Computed values

Sr$_3$P$_4$O$_{13}$ (tristrontium tetraphosphate) (P1, triclinic) | DFT-r2SCAN | net magnetic moment μ 0.0 μB/atom
Ba2S2O7 (Pm) | r2SCANh | net magnetic moment μ 0.0 μB/atom
Br1 Cl2 Ni1 Tl1 (I4/mcm, tetragonal) | r2SCAN+U+rVV10 | net magnetic moment μ 0.0 μB/atom
Mg12Ni2Cd3 (I4/mmm) | DFT-r2SCAN | net magnetic moment μ 0.0 μB/atom
Ti2Ta (P6/mmm) | DFT-r2SCAN | net magnetic moment μ 0.0 μB/atom
orthorhombic silicon diphosphide (Pbam, orthorhombic) | DFT-r2SCAN | net magnetic moment μ 0.0 μB/atom
La2PtI2 (P-3m1) | DFT-PBE | net magnetic moment μ 0.0 μB/atom
Cu1 Mo1 Ti1 (P4/nmm, tetragonal) | DFT-r2SCAN | net magnetic moment μ 0.0 μB/atom
Ra2FeTiO6 (R-3m) | DFT-r2SCAN | net magnetic moment μ 0.0 μB/atom
Br3 Cl6 S1 Sb1 (R$\bar{3}$m, rhombohedral) | r2SCAN+D4 | net magnetic moment μ 0.0 μB/atom
In1 K1 O2 (R$\bar{3}$m, rhombohedral) | DFT-PBE | net magnetic moment μ 0.0 μB/atom
Fe1 Na1 Ni1 O3 (P2$_1$/m, monoclinic) | DFT-r2SCAN | net magnetic moment μ 0.0 μB/atom
MnFeMoO6 (I212121) | DFT-PBE | net magnetic moment μ 0.0 μB/atom
B1 Gd1 Rh2 Si1 (I4mm, tetragonal) | DFT-r2SCAN | net magnetic moment μ 0.0 μB/atom
B1 Ge1 O5 Sc1 (C2/c, monoclinic) | DFT-r2SCAN | net magnetic moment μ 0.0 μB/atom
K$_2$CoCl$_4$ (potassium tetrachlorocobaltate(II)) (P2$_1$/m, monoclinic) | r2SCAN+U (remark: the magnetic order is undecided) | net magnetic moment μ 0.0 μB/atom